calcium silver bismuth telluride (Ca₂AgBiTe₄) in P2/m by PET-MAD-S 1.6 (machine-learned potential) → K_0 42 GPa